Simulation summary

When a Ga atom (bonded to 4 O; 3.66 Å from the defect) at an O vacancy (charge 0; the missing O was bonded to 1 In, 1 Ga and 1 Zn; nearest metals In at 1.3 Å, Ga at 1.7 Å, Zn at 3.2 Å, In at 3.4 Å and Zn at 3.5 Å) in amorphous oxide with a metal composition of In:Ga:Zn = 1:2:1 is calculated with HSE06 on r2SCAN geometries (remark: such values missed their lab check; a learned potential made the glass; includes a lasting rearrangement of the glass), the quadrupole interaction constant C_Q of the ⁷¹Ga nucleus is 14.8 MHz.
When a Ga atom (with a share of the trapped electrons; neighbours O at 1.90, 1.92 and 1.94 Å; nearest metal Zn at 2.35 Å; 1.39 Å from the defect) at an O vacancy with one H 4.1 Å away (charge -1; as H on metal; the missing O was bonded to 2 Ga and 1 Zn; the metals nearest to the vacant site are Zn at 1.3 Å, Ga at 1.4 Å, Ga at 2.5 Å, Ga at 3.3 Å and Ga at 3.7 Å) in amorphous Ga-Zn oxide (Ga:Zn = 2:1) is calculated with HSE06 on r2SCAN geometries (remark: such values missed their lab check; a learned potential made the glass; metals trap two of the electrons; includes a lasting rearrangement of the glass), the quadrupole interaction constant C_Q of the ⁷¹Ga nucleus is -28.3 MHz and the electric field gradient asymmetry parameter is 0.12.
When a Ga atom (bonded to 4 O; 2.84 Å from the defect) at an O vacancy holding one H (charge -1; as H on metal; the missing O was bonded to 3 Ga; nearest metals Ga at 1.7 Å, Ga at 1.8 Å, Ga at 2.2 Å, In at 3.2 Å and Ga at 3.4 Å) in amorphous In-Ga oxide (In:Ga = 1:5) is calculated with LAK on r2SCAN geometries (remark: such values missed their lab check; a learned potential made the glass; metals trap two of the electrons, and in HSE06 such forms are almost never as stable as charge +1), the quadrupole interaction constant C_Q of the ⁷¹Ga nucleus is -18.4 MHz.
We ran r2SCAN meta-GGA on a Ga atom (bonded to 6 O; 2.33 Å from the defect) at interstitial H (charge +1; as a hydroxyl; nearest metals Ga at 2.3 Å, Ga at 2.4 Å, Ga at 2.7 Å, Ga at 2.7 Å and Ga at 3.0 Å) in Ga2O3 with an amorphous structure (remark: such values missed their lab check; a learned potential made the glass) and found that its quadrupole interaction constant C_Q of the ⁷¹Ga nucleus is -17.0 MHz and its electric field gradient asymmetry parameter is 0.72.
We ran r2SCAN meta-GGA on a Ga atom (bonded to 4 O at 1.82 to 1.86 Å) (the highest in coupling of 3 such) in amorphous oxide of Ga and Zn in the atomic ratio 5:1 (defect-free, quenched sample 3) (remark: such values missed their lab check; a learned potential made the glass) and found that its quadrupole interaction constant C_Q of the ⁷¹Ga nucleus is 15.4 MHz and its electric field gradient asymmetry parameter is 0.81.
When a Ga atom (bonded to 4 O; 3.61 Å from the defect) at an O vacancy holding one H (charge -1; as H on metal; the missing O was bonded to 2 Ga; nearest metals Ga at 1.4 Å, Ga at 1.7 Å, Ga at 2.6 Å, In at 2.9 Å and In at 3.5 Å) in amorphous In-Ga oxide (In:Ga = 1:2) is calculated with LAK on r2SCAN geometries (remark: such values missed their lab check; a learned potential made the glass; metals trap two of the electrons, and in HSE06 such forms are almost never as stable as charge +1), the quadrupole interaction constant C_Q of the ⁷¹Ga nucleus is 14.4 MHz.
When a Ga atom (with a share of the trapped electrons; neighbours O at 1.87, 1.94 and 1.98 Å; nearest metal In at 2.69 Å; 2.42 Å from the defect) at interstitial H (charge -1; as a hydroxyl; nearest metals Ga at 2.4 Å, Ga at 2.7 Å, Ga at 2.7 Å, Zn at 2.7 Å and Zn at 2.7 Å) in amorphous In-Ga-Zn oxide (In:Ga:Zn = 1:3:2) is calculated with LAK on r2SCAN geometries (remark: such values missed their lab check; a learned potential made the glass; metals trap two of the electrons, and in HSE06 such forms are almost never as stable as charge +1; includes a lasting rearrangement of the glass), the quadrupole interaction constant C_Q of the ⁷¹Ga nucleus is -32.6 MHz and the electric field gradient asymmetry parameter is 0.30.
We ran HSE06 on r2SCAN geometries on a Ga atom (neighbours O at 1.82, 1.82, 1.89 and 1.89 Å; nearest metal In at 3.14 Å; 2.32 Å from the defect) at interstitial H (charge +1; as a hydroxyl; nearest metals Ga at 2.3 Å, In at 2.4 Å, Ga at 2.6 Å, In at 3.0 Å and In at 3.4 Å) in amorphous oxide of In and Ga in the atomic ratio 2:1 (remark: such values missed their lab check; a learned potential made the glass) and found that its quadrupole interaction constant C_Q of the ⁷¹Ga nucleus is -21.3 MHz and its electric field gradient asymmetry parameter is 0.20.
We ran LAK on r2SCAN geometries on a Ga atom (bonded to 4 O; to 5 O without the defect; 3.85 Å from the defect) at interstitial H (charge -1; as H on metal; nearest metals Ga at 1.6 Å, In at 2.3 Å, Zn at 2.7 Å, In at 2.8 Å and In at 3.3 Å) in amorphous oxide with a metal composition of In:Ga:Zn = 3:2:1 (remark: such values missed their lab check; a learned potential made the glass; usually not the lowest form at this charge) and found that its quadrupole interaction constant C_Q of the ⁷¹Ga nucleus is 15.9 MHz.
We ran HSE06 on r2SCAN geometries on a Ga atom (bonded to 4 O; 3.85 Å from the defect) at interstitial H (charge +1; as a hydroxyl; nearest metals Zn at 2.4 Å, Zn at 2.4 Å, Zn at 2.5 Å, Zn at 2.5 Å and Zn at 2.7 Å) in amorphous oxide of Ga and Zn in the atomic ratio 1:5 (remark: such values missed their lab check; a learned potential made the glass; the sign means little, as η is near 1) and found that its quadrupole interaction constant C_Q of the ⁷¹Ga nucleus is -12.9 MHz.
When a Ga atom (neighbours O at 1.84, 1.88, 1.94 and 1.94 Å; nearest metal Ga at 3.17 Å; 1.95 Å from the defect) at an O vacancy (charge +2; the missing O was bonded to 2 Ga and 2 Zn; nearest metals Ga at 2.0 Å, Zn at 2.4 Å, Ga at 2.8 Å, Zn at 2.9 Å and Zn at 3.3 Å) in amorphous In-Ga-Zn oxide (In:Ga:Zn = 1:4:1) is calculated with LAK on r2SCAN geometries (remark: such values missed their lab check; a learned potential made the glass), the quadrupole interaction constant C_Q of the ⁷¹Ga nucleus is 41.9 MHz and the electric field gradient asymmetry parameter is 0.17.
When a Ga atom (bonded to 4 O at 1.83 to 1.88 Å) (the lower in coupling of 2 such) in amorphous oxide of Ga and Zn in the atomic ratio 1:2 (defect-free, quenched sample 6) is calculated with r2SCAN meta-GGA (remark: such values missed their lab check; a learned potential made the glass), the quadrupole interaction constant C_Q of the ⁷¹Ga nucleus is -12.5 MHz and the electric field gradient asymmetry parameter is 0.42.